{"formula": "α-cristobalite SiO2(101) with 4.9 single silanols per nm²", "case": "N atom (in H3N2Ru; bonded to H, N and Ru; accepting an H bond from O) of the adsorbed product of the step O-Ru(C5H5)* + N2H4 → O-Ru(NHNH2)* + CpH (earlier: RuCp2 binds at O-H and loses Cp as CpH), coverage 0.61 per nm²", "xc": "PBEsol ΔSCF on r²SCAN+rVV10 geometries", "remark": "its lab check passed, but had no case like this; the product may have lower forms", "N 1s core ionization energy (relative to the vacuum level of the surface with no adsorbate, calibrated using one experimental peak) [eV]": 405.46}
{"formula": "amorphous InGaZnO4 surface with OH at an areal density of 6.9 nm⁻²", "case": "N atom (bonded to 2 C and Sn) of intact adsorbed Sn(NMe2)4, coverage = 0.86/nm2", "xc": "r²SCAN ΔSCF on r²SCAN+rVV10 geometries", "remark": "its lab check passed, but had no case like this; one small patch, and a learned potential made the glass; the surface is metastable, as it has a lower form; at best metastable, as a reacted form is lower", "N 1s core ionization energy (relative to the vacuum level of the surface with no adsorbate, calibrated using one experimental peak) [eV]": 403.05}
{"formula": "β-Si3N4(0001) termination carrying 6.0 NH2 + 6.0 NH per nm²", "case": "N atom (in C6H16HfN2; bonded to 2 C and Hf; one of 2 alike) of the adsorbed product of the step N-H* + N-Hf(NEtMe)3* → (N)2Hf(NEtMe)2* + HNEtMe (earlier: Hf(NEtMe)4 binds at N-H and loses NEtMe as HNEtMe), coverage = 0.67/nm2", "xc": "r²SCAN ΔSCF on r²SCAN+rVV10 geometries", "remark": "its lab check passed, but had no case like this; the product may have lower forms", "N 1s core ionization energy (relative to the vacuum level of the surface with no adsorbate, calibrated using one experimental peak) [eV]": 401.48, "N 1s core-level shift with respect to the substrate line [eV]": 1.06, "initial-state part of BE(N 1s) − BE(substrate N 1s) [eV]": 0.78, "N 1s core-level shift from the substrate line (final-state part only) [eV]": 0.28}
{"formula": "AlN(10-10) with coadsorbed NH2 and H, one on each first-layer Al and N atom, respectively", "case": "N atom (in C2H7AlN; bonded to 2 H and Al; accepting 2 H bonds from N, donating an H bond to N) of the adsorbed product of the step N-AlEt2* + NH3 → N-AlEt(NH2)* + C2H6 (earlier: AlEt3 monomer binds at N-H and loses Et as C2H6), coverage = 1.08/nm2", "xc": "r²SCAN ΔSCF on r²SCAN+rVV10 geometries", "remark": "its lab check passed, but had no case like this; the product may have lower forms", "N 1s core ionization energy (relative to the vacuum level of the surface with no adsorbate, calibrated using one experimental peak) [eV]": 401.69, "N 1s core-level shift with respect to the substrate line [eV]": 0.82, "initial-state part of BE(N 1s) − BE(substrate N 1s) [eV]": -0.24, "N 1s core-level shift from the substrate line (final-state part only) [eV]": 1.06}
{"formula": "stack of HfO2 (monoclinic, (010) orientation) between TiN(001) electrodes with its oxygen content raised by 3.7 atoms/nm²", "case": "N atom (bonded to 6 Ti at 2.09 to 2.12 Å; 4.3 Å into the electrode from the electrode's outer plane) in a stack", "xc": "PBEsol ΔSCF on r²SCAN geometries", "remark": "atoms' shifts narrowly missed their lab check; one small model of the interface", "N 1s BE (vs. EF, calibrated to one measured line) [eV]": 397.37, "ΔEB(N 1s) relative to the mean line inside the electrode [eV]": 0.00, "initial-state component of the nitrogen 1s chemical shift from the mean peak position inside the electrode [eV]": 0.00, "final-state relaxation contribution to the N 1s binding-energy shift with respect to the average line inside the electrode [eV]": 0.00}
{"formula": "OH-terminated m-HfO2(-111) (terminal OH: 2.3 nm⁻², bridging OH: 2.3 nm⁻²)", "case": "N atom (in C6H18HfN3; bonded to 2 C and Hf, and to Hf of the surface; one of 2 alike) of reacted Hf(NMe2)4 (split into C6H18HfN3 (on Hf and O) and C2H7N (with H from the slab, with no bond to the surface)), coverage = 0.76/nm2", "xc": "HSE06 ΔSCF on r²SCAN+rVV10 geometries", "remark": "its lab check passed, but had no case like this; other products may be lower", "N 1s core ionization energy (relative to the vacuum level of the surface with no adsorbate, calibrated using one experimental peak) [eV]": 403.16}
{"formula": "bare TiN (100) substrate", "case": "surface N atom (bonded to 5 Ti, and to N of the adsorbate; level with the adsorbate-free surface's top heavy atom) beside reacted NF3 (split into N (on N and Ti) and 3 × F (on Ti)), coverage = 0.86/nm2", "xc": "PBEsol ΔSCF on r²SCAN+rVV10 geometries", "remark": "its lab check passed, but had no case like this; other products may be lower", "N 1s BE (vs. EF, one-point calibration to experiment) [eV]": 398.47, "N 1s core-level shift with respect to the substrate line [eV]": 1.04}
{"formula": "OH- and H-passivated Si(100)-2×1 (one of each per dimer, OH lining one side of the row and H the other)", "case": "N atom (in C12H33HfN4; bonded to 2 C and Hf; accepting an H bond from O; one of 3 alike) of reacted Hf(NEtMe)4 (turned into C12H33HfN4 (with H from the slab, on O)), coverage = 0.42/nm2", "xc": "r²SCAN ΔSCF on r²SCAN+rVV10 geometries", "remark": "its lab check passed, but had no case like this; other products may be lower", "N 1s core ionization energy (relative to the vacuum level of the surface with no adsorbate, calibrated using one experimental peak) [eV]": 402.04}